First-principles data

crystal  system  functional  remark  result
non-polar orthorhombic (Pbcn) Hf0.25Zr0.75O2 with Ti on 3.12% of the cation sites  stress-free, one quasi-random Zr24Hf7TiO64 cell  HSE06 on r²SCAN+rVV10 geometries  not checked against measurements  calculated bandgap (counting any defect levels) 5.3 eV
Mg-doped layered hexagonal ZnS (33.3% of cation sites, layers held flat)  relaxed lattice parameters and positions (zero stress), one Zn₃₂Mg₁₆S₄₈ SQS, no configurational averaging  HSE06 on r²SCAN+rVV10 geometries  this method missed its lab check  calculated bandgap (counting any defect levels) 2.8 eV
vacancy-compensated Lu-doped HfO₂ (monoclinic, P21/c) with 6.25% Lu on cation sites and 1.56% vacancies on O sites  on a (111) polar-phase template at +2% epitaxial strain, in its own energetically favored orientation, one Hf₃₀Lu₂O₆₃ quasirandom configuration  HSE06 on r²SCAN+rVV10 geometries  not checked against measurements  calculated bandgap (counting any defect levels) 5.2 eV
a bilayer of PtSSe (Se-Pt-S from the bottom) on PtSe2 in AbC AbC stacking  sites lettered from the bottom, anions in capitals, strained to a common lattice  r²SCAN+rVV10  not checked against measurements  calculated bandgap 1.0 eV
Ba/Mo-codoped HfO₂ in the antipolar Pbca phase, 6.25 cation% Ba and 6.25 cation% Mo  relaxed lattice parameters and positions (zero stress), one Hf₂₈Ba₂Mo₂O₆₄ SQS, no configurational averaging  HSE06 on r²SCAN+rVV10 geometries  not checked against measurements  calculated bandgap (counting any defect levels) 2.6 eV
aluminum and molybdenum co-doped tetragonal-phase ZrO₂ (P42/nmc), at 12.5% and 6.25% of cation sites, respectively  relaxed lattice parameters and positions (zero stress), one Zr₂₆Al₄Mo₂O₆₄ SQS, no configurational averaging  HSE06 on r²SCAN+rVV10 geometries  not checked against measurements; the tetragonal cell is distorted, and is tetragonal only on average  calculated bandgap (counting any defect levels) 3.5 eV
SnSe₂ under ZrSSe (S-Zr-Se from the bottom), AbC AcB-stacked bilayer  bottom-up stacking notation, uppercase anions, strained into a commensurate 1×1 cell  rev-vdW-DF2 with spin-orbit coupling  not checked against measurements  calculated bandgap 0.5 eV
Ge,Ti-codoped polar orthorhombic ZrO₂ (Pca2₁) with 6.25% Ge and 6.25% Ti on the cation sites  relaxed lattice parameters and positions (zero stress), one Zr₂₈Ge₂Ti₂O₆₄ SQS, no configurational averaging  r²SCAN+rVV10  not checked against measurements; the polar phase is strongly distorted  calculated bandgap (counting any defect levels) 3.5 eV
rocksalt-structured ZnO with 25% of its cation sites taken by Li and 25% by Ga  relaxed lattice parameters and positions (zero stress), one Zn₂₄Li₁₂Ga₁₂O₄₈ SQS, no configurational averaging  HSE06 on r²SCAN+rVV10 geometries  this method missed its lab check  calculated bandgap (counting any defect levels) 3.5 eV